Simulation summary

* MnFeGa2Rh4O12 [P-6m2]: HSE06 hybrid DFT highest magnetic moment on any atom 3.76 μ_B, saturation magnetization 0.00 T
* Pa2CrSi2 [Cmcm]: r2SCAN meta-GGA highest magnetic moment on any atom 2.94 μ_B, saturation magnetization 0.00 T, absolute value of the spin polarization at E_F 0.00 %, min(E_non-FM) − E_FM -187 meV per magnetic atom
* orthorhombic perovskite scandium aluminate: Slack's formula on r2SCAN's elastic constants κ_lat at room temperature from Slack's equation 20.0 W/mK
* HgBeTe2(102) surface [I-42d]: r2SCAN+rVV10 ionization potential (IP) 5.35 eV
* CaThAu2Sn2 [P-4m2]: HSE06 hybrid DFT (remark: without spin-orbit coupling) theoretical VBM–CBM gap 0.19 eV
* NiFeAl2S5 [C2]: r2SCAN+rVV10 volume per atom 19.8 A^3/atom
* indium monoselenide [I41/a]: r2SCAN+rVV10 volume per atom 32.4 A^3/atom
* wurtzite magnesium oxide: r2SCAN+U net spin moment 0.00 μ_B/atom
* CuBe2P2N5 [C2]: r2SCAN meta-GGA volume per atom 8.5 A^3/atom
* KMoAsS [R3m]: r2SCAN+rVV10 shear modulus of elasticity 45 GPa, E-modulus 112 GPa
* SnIrS4 [Pm]: r2SCAN+rVV10 theoretical smallest direct gap 0.36 eV
* Ge2TeS6 [P21]: r2SCAN+rVV10 net spin moment 0.00 μ_B/atom
* ScRhB [P-62m]: r2SCAN meta-GGA D_calc 6.82 g/cc, energy above the lowest-energy combination of other phases 107 meV atom⁻¹, cohesive energy per atom 6.06 eV per atom, Fermi-level density of states 0.31 per eV per atom
* Cu15Fe3Sc16Ti2O37N2 [P-62m]: r2SCAN+U D_calc 4.55 g/cc
* Fe4Os3Ir9 [Pm-3n]: r2SCAN meta-GGA highest magnetic moment on any atom 3.05 μ_B, saturation magnetization 0.00 T, absolute value of the spin polarization at E_F 0.00 %, min(E_non-FM) − E_FM -86 meV per magnetic atom
* Fe3Co4Ge [P4/mmm], double counting: fixed, bands: r2scan, kelvin: 600: r2SCAN+DMFT at 600 K with a fixed double counting percentage of magnetic-ion-derived states at the poorer edge of the DMFT gap E_g, reported as 0 if E_g is zero or set by a wide band 0.00 %, DMFT average long-lived local moment per Fe atom 2.48 μ_B
* PbTa4O11 [R32]: r2SCANh net spin moment 0.00 μ_B/atom
* Fe7OsPt8 [I4/mmm]: r2SCAN meta-GGA heat of formation -0.25 eV per atom
* WNF [P63cm]: r2SCAN meta-GGA D_calc 10.23 g/cc, energy above the lowest-energy combination of other phases 77 meV atom⁻¹, cohesive energy per atom 5.91 eV per atom, Fermi-level density of states 0.04 per eV per atom
* Y2Pt3Si [P21]: r2SCAN meta-GGA D_calc 11.37 g/cc, energy above the lowest-energy combination of other phases 37 meV atom⁻¹, cohesive energy per atom 6.26 eV per atom, Fermi-level density of states 0.26 per eV per atom
* Sc2NbO5 [Pmmn]: r2SCAN meta-GGA highest magnetic moment on any atom 0.46 μ_B, saturation magnetization 0.00 T
* Ti2WO7 [P21]: r2SCAN+rVV10 heat of formation -2.94 eV per atom
* HfPtCu [Cmcm]: a learned potential, on a structure that the potential relaxed and DFT didn't V_MLIP (MLIP-relaxed geometry, not DFT-relaxed) 16.30 A^3/atom, energy of formation ΔE_f from a machine-learned interatomic potential at the geometry optimized with that potential rather than DFT -0.786 eV per atom, ML-potential decomposition energy (negative if stable, structure relaxed by the potential and not by DFT) -15 meV atom⁻¹
* CuMnFeO3 [P21/m]: r2SCAN meta-GGA volume per atom 11.3 A^3/atom